* monoclinic GaAg<sub>2</sub>S<sub>3</sub> in Cc: PBEsol formation energy -0.31 eV per atom
* BeAg2SnTe4 in I-42m: r²SCAN formation energy -0.21 eV per atom
* monoclinic Al<sub>3</sub>Tl<sub>3</sub>Se<sub>4</sub>Te<sub>2</sub> in Cm: PET-OMAD-S+D3(BJ) (machine-learned potential) formation energy -0.26 eV per atom
* rhombohedral PtMn<sub>3</sub>S<sub>8</sub> in R-3m: r²SCAN (remark: doubtful: it includes the strain energy of another functional's geometry) formation energy -0.71 eV per atom